Simulation summary

Ge₂HfSi₂Ta (#5) (lattice fixed to that of TiTaGe₂Si₂) was studied in vdW-DF-cx, where its electronic density of states near the Fermi level (within about 0.2 eV) equals 0.246 states/eV per atom.
Within rVV10, SnCdSeTe (R3m) (on the lattice of SnGeSeTe) is found to have an electronic density of states near the Fermi level (within about 0.2 eV) of 0.143 states/eV per atom and an average electron speed at the Fermi level of 4.880 10⁵ m/s.